First-principles data

Formula & Symmetry & System & Functional & Result \\
\hline
Pt3TeSOSe3 & Cm & - & rVV10 & G$_{VRH}$ 27.84 GPa; E$_{Hill}$ 69.83 GPa; highest zone-center phonon frequency of the computed cell 393.2 1/cm; mixing enthalpy with respect to Cm Pt$_3$TeS$_2$Se$_3$ and Cm Pt$_3$TeO$_2$Se$_3$ 17.07 meV/atom; Poisson's ratio (Voigt–Reuss–Hill average) 0.254; polycrystalline longitudinal sound velocity 3.096 km/s \\
hafnium nitride bromide & P4/nmm, #129 & - & DD-PBE0 & theoretical bandgap 3.5 eV \\
Nb$_4$ZnAlN$_2$ & P$\bar{6}$m2, #187 & - & PBEsol & ΔE$_f$ -0.7 eV per atom \\
V$_2$Mn & I4/mmm, #139 & -1.5% biaxial strain in the (110) plane, other dimensions held & r2SCAN & lowest zone-center optical phonon frequency (negative if imaginary) 240.0 1/cm \\